* PbSn3Te2Se2 (space group Cmmm): DFT-PBEsol E_f -0.35 eV/atom
* Ba₃SrRh₄Co₄Sn₈ (space group I4mm): DFT-PBEsol E_f -0.39 eV/atom
* YbMn₂Ge₂ (space group I4/mmm): PET-OMat-S (machine-learned potential) E_f -0.49 eV/atom
* Cd₂Si₂SbPAs₂ (space group C2): DFT (LDA) (remark: doubtful: it includes the strain energy of another functional's geometry) E_f -0.06 eV/atom